Calculated properties

| compound | symmetry | case | method | result | experiment |
|---|---|---|---|---|---|
| pyrite FeS2 | Pa-3 | - | HSE06 | HSE06 bulk modulus 132 GPa; modulus of rigidity from HSE06 139 GPa; elastic modulus E at the HSE06 level 309 GPa | bulk modulus 147.9 GPa (pyrite, single crystal, 298 K, derived from single-crystal elastic constants), shear modulus 132.5 GPa (pyrite, isotropic polycrystalline average), Young's modulus 299.9 GPa (pyrite) |
| MnCo5Pt4 | C2, monoclinic | transition: Curie | r²SCAN | energy of the disordered local moment (DLM) state above the ordered state 185 meV per spin; ratio of spin-disordered to spin-ordered local moment magnitude 95 %; pressure change on spin disordering 2.5 GPa | - |